r²SCAN+SOC predicts that CuAu-type NbIr has a DOS near EF (about ±0.2 eV) of 0.779 states/eV per atom and an average vF of 6.198 10⁵ m/s. PBEsol+DMFT gives the (001) surface plane of CrNi4 (#87) (d_slab = 6.9 Å) a largest local d moment surviving at long times in the paramagnet of 4.480 μ_B and a largest instantaneous d-shell magnetic moment of 4.546 μ_B. HSE gives the (110) surface plane of Ba2AuSb (#225) (d_slab = 14.3 Å) a computed direct band gap of 0.977 eV. LDA (VWN) gives the (10-10) surface of Y3IrAu2In3 (P-62m) (13.2 Å film) (remark: doubtful: it includes the strain energy of another functional's geometry) an E_surf of 1.45 J/m². DFT-LDA predicts that the (111) surface plane of CuSn2 (#225) (d_slab = 18.5 Å) (remark: doubtful: it includes the strain energy of another functional's geometry) has an E_surf of 0.66 J/m². GGA-PBEsol gives the (001) surface of TiNb4 (C2/m) (8.3 Å film) a DOS near EF (about ±0.2 eV) of 1.517 states/eV per atom. HSE12 predicts that the (0001) surface plane of NbNi3 (#166) (d_slab = 19.2 Å) has a computed band gap Eg of 0.00 eV. r²SCAN predicts that the (100) surface plane of CuIrS2 (#12) (d_slab = 17.5 Å) has a conduction band minimum below the vacuum level of 3.46 eV. PET-OMat-S (machine-learned potential) gives BaCoS2O8 (#12) a VRH shear modulus G of 25.56 GPa, a VRH-averaged elastic modulus E of 65.86 GPa, a Poisson's ratio (Hill) of 0.288, a speed of sound (longitudinal, polycrystalline) of 4.840 km s⁻¹, a vt (polycrystal) of 2.639 km s⁻¹ and an elastic Debye temperature θD of 358.2 K. HSE predicts that the (111) surface of Na2PdH6 (Fm-3m) (8.3 Å film) has a computed band gap Eg of 4.30 eV. MACE-MPA-0+D3(BJ) (machine-learned potential) gives a neutral native hydrogen interstitial in SrAsH (#160) (36-atom host supercell, chemical potentials taken from the elemental phases) a formation energy of 0.43 eV. PBE0 gives Cu2NiSnO4 (#10) a computed largest spacing between adjacent energy levels near the Fermi level of 2.748 eV, a computed gap between the highest occupied and lowest unoccupied levels of 2.748 eV and a highest spin magnetic moment among all atomic sites of 1.715 μ_B.